Simulation summary

CrInNa2S4 in P2/m, No. 10 by hybrid DFT (HSE06) => calculated least direct gap 2.72 eV
Cs2Y6N2Te7 in C2/m by r²SCAN+rVV10 => electrons per atom (filled shells, Cs 5p) 6.0, band centre from the valence band top (filled shells, Cs 5p) -8.79 eV, electrons per atom (filled shells, Y 4d) 1.7, band centre from the valence band top (filled shells, Y 4d) -2.47 eV, electrons per atom (filled shells, N 2p) 4.1, band centre from the valence band top (filled shells, N 2p) -2.20 eV
C16H12Cu2HgI4N2S in C2/c, No. 15 by r²SCAN+rVV10 shifted to the HSE06 gap => calculated onset above band gap 0.13 eV, onset of direct absorption at 10 per μm 3.05 eV, direct absorption at 589 nm 0.00 per μm, efficiency of an ideal solar cell 0.5 μm thick by direct absorption 11.2 %
Cs3SI in Pnma by r²SCAN+rVV10 => nearest neighbours (Cs–S) 3.26 Å, nearest neighbours (Cs–I) 3.80 Å
quadruple perovskite CaCu3Fe4O12 in Im-3 by r²SCAN+U => colour CIELAB (L*) 59, colour CIELAB (a*) 2, colour CIELAB (b*) -2, colour CIELAB (C*) 3
herderite (CaBePO4F) by DFT (r2SCAN) => elastic constant (C44) 75.5 GPa, elastic constant (C55) 49.0 GPa, elastic constant (C66) 44.2 GPa, elastic constant (C15) -10.4 GPa, elastic constant (C25) -2.0 GPa, elastic constant (C35) -5.0 GPa
ScCuB in Cmcm by DFT (r2SCAN) => states at the Fermi level per eV per atom of its element (Sc 3d) 0.46, states at the Fermi level per eV per atom of its element (Cu 3d) 0.060, states at the Fermi level per eV per atom of its element (B 2p) 0.21
SnInTbCl6 in P312, No. 149 by hybrid DFT (HSE06) (remark: 4f levels left out) => calculated least direct gap 4.08 eV, calculated band gap with spin-orbit coupling 3.87 eV, calculated least direct gap with spin-orbit coupling 4.02 eV
WHf2CaO8 in Cmmm, No. 65 by DFT (r2SCAN) => cohesive energy with spin-orbit coupling 6.92 eV/atom
Zn3Ir2Ba in Cmcm, No. 63 by DFT (r2SCAN) => permittivity at 633 nm (ε1) -3.6, permittivity at 633 nm (ε2) 14
Sn2In2Au3 in C2/m, No. 12 by DFT (r2SCAN) (remark: metallic, and in good metals electrons carry most of the heat) => bulk over shear modulus 4.13, longitudinal sound speed 2.82 km/s, transverse sound speed 1.21 km/s, mean sound speed 1.37 km/s, Debye temperature 141 K, minimum lattice thermal conductivity 0.35 W/(m K)
Cs2MnZr3O8 in R3m by r²SCAN+U => field gradient Vzz (Mn) 5.96 ×10²¹ V/m², field gradient's asymmetry (Mn) 0.00, quadrupole coupling size (Mn) 47.6 MHz, highest NQR line (Mn) 14.3 MHz, field gradient Vzz (Zr) 12.0 ×10²¹ V/m², field gradient's asymmetry (Zr) 0.02